{"formula": "Si dangling bond (backed by two N and one O) with P in place of the Si near the interface of SiO2 on Si3N4", "case": "0.7 angstroms inside the Si₃N₄ (amorphous) from interface 2", "xc": "TASK", "remark": "one site in one model; one charge is only metastable; the glass itself may hold the carrier; the same calculation in HSE06 missed its lab check", "transition level above valence band of amorphous Si3N4 (+1/0) [eV]": -0.04}